r2SCAN predicts that Cr2Ni3Pt4 (#12) has a Fermi-level density of states of 0.91 per eV per atom. r2SCAN predicts that AgIn6Ga3 (#14) has a Fermi-level density of states of 0.39 per eV per atom. r2SCAN predicts that Ba12Pt2Ag5 (#12) has a Fermi-level density of states of 0.68 per eV per atom. r2SCAN+rVV10 gives Ba2AuBi5 (#107) a Fermi-level density of states of 0.54 per eV per atom. r2SCAN predicts that CoGa5 (#140) has a Fermi-level density of states of 0.28 per eV per atom. r2SCAN predicts that Ho3CrB7 (#63) has a Fermi-level density of states of 0.18 per eV per atom. r2SCAN predicts that Y6CuSe3S2 (#12) has a Fermi-level density of states of 0.35 per eV per atom. r2SCAN gives ScNiRhSi2 (#119) a Fermi-level density of states of 0.56 per eV per atom. r2SCAN predicts that Ca2Ga3Al5 (#72) has a Fermi-level density of states of 0.22 per eV per atom. r2SCAN+U+rVV10 gives Cs3Cu2HgCl9 (P-3m1) a Fermi-level density of states of 0.25 per eV per atom. r2SCAN predicts that Hf3V4P4 (Immm) has a Fermi-level density of states of 0.59 per eV per atom. r2SCAN predicts that Ce2N2H (#164) has a Fermi-level density of states of 1.08 per eV per atom. r2SCAN+rVV10 gives Sb5Se8 (#216) a Fermi-level density of states of 0.43 per eV per atom. r2SCAN predicts that K3Ag2F7 (#68) has a Fermi-level density of states of 0.23 per eV per atom. r2SCAN gives Mn5Ge3B (#193) a Fermi-level density of states of 0.34 per eV per atom. r2SCAN gives ZrRhAu2 (#139) a Fermi-level density of states of 0.29 per eV per atom. r2SCAN gives WNi12In3 (#123) a Fermi-level density of states of 0.41 per eV per atom. r2SCAN gives Zr6VAs2 (#189) a Fermi-level density of states of 0.77 per eV per atom. r2SCAN+U predicts that FeP2O7 (#11) has a Fermi-level density of states of 0.37 per eV per atom. r2SCAN gives HfZrGa2 (#38) a Fermi-level density of states of 0.50 per eV per atom. r2SCAN predicts that HoWC2 (#62) has a Fermi-level density of states of 0.28 per eV per atom. r2SCAN predicts that Sc9Zr4In11 (Cmmm) has a Fermi-level density of states of 0.48 per eV per atom. r2SCAN predicts that Ca3Hf2TiAs6 (#12) has a Fermi-level density of states of 0.15 per eV per atom. r2SCAN predicts that Zr3MnFe8 (#160) has a Fermi-level density of states of 0.40 per eV per atom. r2SCAN predicts that SrScGa2Al2 (#164) has a Fermi-level density of states of 0.52 per eV per atom. r2SCAN predicts that Zn13In (#226) has a Fermi-level density of states of 0.18 per eV per atom. r2SCAN gives Zr2MnFe (P4/mmm) a Fermi-level density of states of 1.16 per eV per atom. r2SCAN gives Ca2Cu7Zn3 (P2/m) a Fermi-level density of states of 0.44 per eV per atom. r2SCAN gives CaZnGa4 (#63) a Fermi-level density of states of 0.30 per eV per atom. r2SCAN+rVV10 predicts that Sb (Cmce) has a Fermi-level density of states of 0.085 per eV per atom. r2SCAN predicts that Cu3NiSe4 (P-43m) has a Fermi-level density of states of 0.79 per eV per atom. r2SCAN gives Ca4Pd3Au (#123) a Fermi-level density of states of 0.29 per eV per atom.